Computed values

Compound	Space group	System	Theory	Remark	Result
CH3CH(CH3)NC(CH3)N(ads) → CH3CH(CH3)NCCH3(ads) + N(ads) on Al/Cu-terminated θ-CuAl2(101)	-	-	r2SCAN+rVV10//rev-vdW-DF2	the same calculation in rev-vdW-DF2 missed its lab check; the surface itself rearranges	E_a from the adsorbed reactant 1.23 eV
loss of one O atom from adsorbed CHCCHCHCO to the Ir(100) surface, leaving CHCCHCHC* and O*	-	-	RPBE//rev-vdW-DF2	-	E_a from the adsorbed reactant 0.91 eV
Si0.5Ge0.5(100), with OH on each dimer's Si and H on its Ge, on alternate sides of the row	-	O atom (bonded to Ru; one of 2 alike) of intact adsorbed RuO4, coverage 0.82 per nm²	r2SCAN ΔSCF on r2SCAN+rVV10 geometries	not checked against measurements; one random arrangement of the alloy; at best metastable, as a reacted form is lower; a bond of the surface opens; less sure, as electrons probably drifted into a level that the hole pulls down	ΔBE(O 1s) vs. O bonded to Ru in RuO4(g) -4.38 eV; final-state relaxation contribution to the O 1s chemical shift from oxygen bonded to ruthenium in the free RuO4 molecule -2.74 eV
GaN(10-10) surface carrying 2.0 adsorbed chlorine atoms per nm², with no adsorbates beforehand	-	surface area of 0.99 nm² per cell	HSE06//r2SCAN+rVV10	-	highest occupied state of the slab's upper half relative to the vacuum level -7.36 eV; vacuum-referenced CBM projected on the upper half of the slab -5.32 eV
the reaction AlH(CH3)2* → AlH(CH3)* + CH3* on Al-terminated Al3Ta(110) precovered with 3.6 N(CH3)2 per nm²	-	1.4 nm² cell	harmonic transition-state theory on optB88-vdW//rev-vdW-DF2	the same calculation in rev-vdW-DF2 missed its lab check on clean surfaces' barriers; the layer rearranges into a higher form than its reference, and a lower one may exist; only an estimate, as no saddle converged	log10(k_1/s⁻¹), forward step, T = 200 °C 11.1; log10(k_1/s⁻¹), forward step, T = 300 °C 11.5; log10(k_1/s⁻¹), forward step, T = 400 °C 11.7
clean AlN(10-10)	-	band of the Al-N stretch of N bonded to Al and two C (one mode per cell) at the reacting site after the step Hf(NMe2)4 → Hf(NMe2)3* + NMe2*, in-plane cell area of 0.9 nm²	DFT (PBEsol)	the product may have lower forms; less sure, as it couples to atoms that were held	harmonic frequency 588 cm^-1
amorphous indium gallium zinc oxide with an atomic ratio of In:Ga:Zn = 2:3:1	-	O atom (bonded to 3 In; to 3 In and 1 Ga without the defect; 2.81 Å from the defect) at interstitial H (charge -1; as a hydroxyl; nearest metals Ga at 2.5 Å, In at 2.6 Å, In at 2.7 Å, In at 3.0 Å and In at 3.2 Å)	LAK on r2SCAN geometries	such values missed their lab check; a learned potential made the glass; it may ionize in a larger cell; metals trap two of the electrons, and in HSE06 such forms are almost never as stable as charge +1	NQCC C_Q for ¹⁷O 3.60 MHz
RuAl	No. 221	vacancy-mediated Be diffusion, substitutional on the Al site, paired with V_Al	RPBE on r2SCAN geometries	not checked against measurements; an upper bound; activation energies built on it missed their lab check	migration energy for three-dimensional diffusion 2.82 eV; highest saddle-point energy for solute jumps, relative to the most stable solute–vacancy pair 2.34 eV
amorphous indium gallium zinc oxide with an atomic ratio of In:Ga:Zn = 1:4:1	-	O atom (bonded to 1 In and 2 Ga; to 1 In, 2 Ga and 1 Zn without the defect; 3.91 Å from the defect) at an O vacancy (charge 0; the missing O was bonded to 2 Ga and 1 Zn; nearest metals Ga at 1.6 Å, Zn at 1.7 Å, Ga at 2.2 Å, Ga at 2.6 Å and In at 3.3 Å)	HSE06 on r2SCAN geometries	such values missed their lab check; a learned potential made the glass	NQCC C_Q for ¹⁷O 5.06 MHz
formation of (CH3)3CNH* and H* from (CH3)3CNH2* on the Mo(110) slab with Cp preadsorbed at a surface density of 2.3 nm⁻²	-	in-plane cell area 1.75 nm²	r2SCAN+rVV10//rev-vdW-DF2	the same calculation in rev-vdW-DF2 missed its lab check on clean surfaces' barriers; the clean surface's cell may differ in width	difference in gas-referenced transition-state energy between the covered and clean surfaces (covered − clean) 0.40 eV
NbSi2	No. 180	Mg dissolved, chemical-potential range limited by precipitation of the pure elements or by vacancies forming spontaneously, without other compounds as competing phases	PBEsol on r2SCAN geometries	not checked against measurements	equilibrium activation energy for diffusion by the interstitial mechanism, relative to its most stable site (Nb-rich limit) 4.92 eV; equilibrium activation energy for diffusion by the interstitial mechanism, relative to its most stable site (Si-rich limit) 4.69 eV
AlP (F-43m) with Ge on 3.12% of the Al sites (7.6×10²⁰ cm⁻³)	-	periodic array of neutral dopants, at the undoped r2SCAN lattice, no spin-orbit coupling	DFT (r2SCAN)	not checked against measurements	theoretical forbidden energy gap of the dopant-free host 1.933 eV
a single Ge adatom on Si(111), with one F on each top Si atom	-	-	r2SCAN+rVV10	not checked against measurements; a lower site may have been missed; an idealized termination; one such structure, met by chance	E_ad from the free atom, after surface incorporation or rearrangement -2.109 eV
Ge at the coincidence interface of Cu(111) with Ta-terminated trigonal Ta2N(0001)	-	one solute atom per 0.72 nm², matched at 13:9 surface cells, rotated by 13.9°, Ta2N strained by -1.2% and -1.2%	DFT (PBEsol)	not checked against measurements; an idealized interface, with no sites tried inside the Ta2N	E_seg at the most favorable segregation site, relative to a substitutional site in bulk Cu (negative if bound) -0.28 eV
4H-SiC	-	substitutional vanadium impurity at the Si site next to a substitutional Sc impurity at the Si site, 4H polytype, charge -1, spin 1/2, on the quasi-cubic site of Si and the quasi-cubic site of Si, about C1 symmetry, nucleus: Si with 4 C at 1.86 to 1.89 Å, 3.07 Å from the atom with the most spin, mean of 2 alike	DD-PBE0 on HSE06 geometries	the isotropic part lacks core polarization	²⁹Si isotropic hf coupling (A_xx + A_yy + A_zz)/3 -27.0 MHz; b(²⁹Si) (A∥ = a + 2b) -1.64 MHz
CH3CH(CH3)OH(ads) → CH3CH(CH2)OH(ads) + H(ads) on Ru(0001) at a CH2CHCH2 precoverage of 2.9 nm⁻²	-	in-plane cell area 1.02 nm²	harmonic transition-state theory on r2SCAN+rVV10//rev-vdW-DF2	the same calculation in rev-vdW-DF2 missed its lab check on clean surfaces' barriers; any barrier to entering the layer is left out; may be too fast, as any rise to the separated fragments isn't counted	log10 of the reactive uptake coefficient at 300 °C, excluding site blocking by the layer -3.0